Simulation summary

compound & symmetry & functional & result & measured \\
\hline
calcite-type ScBO3 & R-3c, No. 167 & r2SCAN meta-GGA & a-axis length 4.775 angstrom; unit cell dimension c 15.32 angstrom & a = 4.759, c = 15.321 Å (calcite type) \\
hexagonal Hf2ZrW3N6 & P-6, No. 174 & PET-OMat-S (machine-learned potential) & C44 157.4 GPa; max. Γ phonon freq. (computed cell) 664.3 1/cm; E_mix (ref. HfWN2 and ZrWN2, both P-6) 3.666 meV per atom; Poisson's ratio from the Hill-averaged bulk and shear moduli 0.277; longitudinal sound velocity vl (polycrystalline) 6.102 km/s; polycrystalline transverse sound velocity 3.390 km/s & - \\